Simulation summary

Within r2SCAN meta-GGA, the N2 interstitial in amorphous Ga-Zn oxide with a cation ratio of Ga:Zn = 2:1 (net charge 0, intact N2 molecule, not metal-bound at either N) (remark: a learned potential made the glass) is found to have a highest harmonic wavenumber of the defect's atoms, with the host held of 2400 cm-1.
Within r2SCAN meta-GGA, a-InGaZnO (In:Ga:Zn = 1:1:2) with one O atom replaced by Cl (charge +1, as a chloride ion, with Cl bonded to Zn at 2.53 Å, In at 2.68 Å, In at 2.71 Å) (remark: a learned potential made the glass) is found to have a highest harmonic wavenumber of the defect's atoms, with the host held of 205 cm-1 and a Bader charge of that Cl of -0.66 e.